Computed values

monoclinic Tl₂TiCl₂Br₄ (C2/m), (001) surface plane, thickness t = 11.7 Å by vdW-DF2 (remark: doubtful: it includes the strain energy of another functional's geometry) => surface energy σ 0.15 J/m2
rhombohedral YZnAsO (R3̄m), (112̄0) surface plane, thickness t = 5.9 Å by DFT (LDA) (remark: doubtful: it includes the strain energy of another functional's geometry) => surface energy σ 1.11 J/m2
monoclinic CdHgZn₂Te₄ (Cm), (010) surface plane, thickness t = 6.6 Å by DFT-HSE06 => surface energy σ 0.19 J/m2
cubic CaLaAuZn (F4̄3m), (110) surface plane, thickness t = 10.3 Å by PET-OMAD-S (machine-learned potential) => surface energy σ 0.70 J/m2
Ag2Cu3 (P4/mmm), (100) surface, 9.8 Å film by r2SCAN+SOC (remark: doubtful: it includes the strain energy of another functional's geometry) => surface energy σ 1.39 J/m2
orthorhombic Hf₃TaNi₂ (Fmm2), (110) surface plane, thickness t = 6.6 Å by r2SCAN+rVV10 (remark: doubtful: it includes the strain energy of another functional's geometry) => surface energy σ 2.59 J/m2
rhombohedral Cd₃Hg₂SeTe₄ (R3m), (112̄0) surface plane, thickness t = 6.8 Å by PBEsol+D3(BJ) (remark: doubtful: it includes the strain energy of another functional's geometry) => surface energy σ 0.49 J/m2
monoclinic CuCd₂InSe₄ (Cm), (010) surface plane, thickness t = 4.2 Å by DFT-r2SCAN => surface energy σ 0.30 J/m2
rhombohedral GaAlBi₂ (R3m), (112̄0) surface plane, thickness t = 9.0 Å by DFT (LDA) (remark: doubtful: it includes the strain energy of another functional's geometry) => surface energy σ 0.53 J/m2
orthorhombic barium metaniobate (BaNb₂O₆) (Pbam), (100) surface plane, thickness t = 6.1 Å by r2SCAN+D3(BJ)-ATM => surface energy σ 0.93 J/m2
SnPtS2Te2 (Imm2), (110) surface, 10.8 Å film by DFT-PBEsol => surface energy σ 0.46 J/m2
orthorhombic Pd₄Ag (Immm), (010) surface plane, thickness t = 7.8 Å by HISS (remark: doubtful: it includes the strain energy of another functional's geometry) => surface energy σ 1.32 J/m2
hexagonal ZrAuGa (P6̄m2), (112̄0) surface plane, thickness t = 8.7 Å by r2SCAN+SOC => surface energy σ 1.84 J/m2
tetragonal Ga₂PBi (I4̄2d), (110) surface plane, thickness t = 10.4 Å by SCAN (remark: doubtful: it includes the strain energy of another functional's geometry) => surface energy σ 0.61 J/m2
UIrSi3 (I4mm), (100) surface, 4.1 Å film by PET-OMat-S (machine-learned potential) => surface energy σ 1.36 J/m2
monoclinic Ca₃PdZn₈ (C2/m), (100) surface plane, thickness t = 13.1 Å by DFT-PBEsol => surface energy σ 0.92 J/m2
tetragonal YAgCu (I4mm), (110) surface plane, thickness t = 12.5 Å by DFT-PBEsol => surface energy σ 1.10 J/m2
hexagonal La₂Ni₂GeSi (P6̄m2), (112̄0) surface plane, thickness t = 8.1 Å by HISS (remark: doubtful: it includes the strain energy of another functional's geometry) => surface energy σ 1.41 J/m2
FrLuS2 (R-3m), (11-20) surface, 4.0 Å film by DFT-r2SCAN => surface energy σ 0.34 J/m2
monoclinic Sr₂Ag₂ZrS₅ (C2/m), (010) surface plane, thickness t = 3.9 Å by DFT-HSE06 => surface energy σ 0.34 J/m2
hexagonal FePt₂ (P6₃/mmc), (101̄0) surface plane, thickness t = 14.9 Å by DFT-HSE06 (remark: doubtful: it includes the strain energy of another functional's geometry) => surface energy σ 1.72 J/m2
orthorhombic V₅Co (Cmmm), (010) surface plane, thickness t = 12.2 Å by MEAM (force field) => surface energy σ 2.59 J/m2
WRh3 (Pmmn), (001) surface, 9.5 Å film by DFT-r2SCAN => surface energy σ 2.63 J/m2
trigonal PdNiIn₃ (P3̄m1), (101̄0) surface plane, thickness t = 3.8 Å by DFT-PBEsol => surface energy σ 1.32 J/m2
CdZn3O4 (I-42m), (100) surface, 11.7 Å film by DFT-HSE06 => surface energy σ 1.98 J/m2
monoclinic Nb₃WMo₂ (Cm), (010) surface plane, thickness t = 8.0 Å by PET-OMat-S (machine-learned potential) => surface energy σ 2.95 J/m2
Na2MgSnSe4 (I-4), (100) surface, 17.2 Å film by DFT-PBEsol (remark: doubtful: the cells may differ in a second way, such as a distortion that only some of them made, so their differences needn't come from the stated change) => surface energy σ 0.31 J/m2
SrMgPd (Pnma), (100) surface, 15.0 Å film by DFT (LDA) (remark: doubtful: it includes the strain energy of another functional's geometry) => surface energy σ 0.95 J/m2
rhombohedral In₄PSb₃ (R3m), (112̄0) surface plane, thickness t = 6.7 Å by DFT-r2SCAN => surface energy σ 0.47 J/m2
orthorhombic Rh₂B (Pnnm), (001) surface plane, thickness t = 9.4 Å by DFT-PBEsol => surface energy σ 2.89 J/m2
tetragonal Mg₃Au₂In (P4/mmm), (110) surface plane, thickness t = 9.4 Å by DFT-HSE06 (remark: doubtful: it includes the strain energy of another functional's geometry) => surface energy σ 0.76 J/m2
orthorhombic Fe₃Al₂ (Fdd2), (100) surface plane, thickness t = 8.6 Å by CHGNet 0.3.0 (machine-learned potential) (remark: doubtful: the cells may differ in a second way, such as a distortion that only some of them made, so their differences needn't come from the stated change) => surface energy σ 1.13 J/m2